First-principles data

Q: What does HSE06 on r²SCAN geometries give for an O atom (bonded to 1 In, 1 Ga and 1 Zn; 3.02 Å from the defect) at an O vacancy (charge +2; the missing O was bonded to 1 In and 2 Ga; nearest metals In at 2.5 Å, Ga at 2.6 Å, Ga at 2.8 Å, Zn at 3.3 Å and Zn at 3.3 Å) in underdense amorphous InGaZnO4 of density 4.75 g/cm³ (remark: such values missed their lab check; a learned potential made the glass)?
A: The quadrupole coupling C_Q of ¹⁷O is 4.97 MHz.